diffusive transport of oxygen in the bulk of rhodium by PBEsol (remark: the same calculation in r2SCAN missed its lab check) => energy of the substitutional O above the most stable state of O there 0.25 eV, energy of the interstitial O above the most stable state of O there 0.00 eV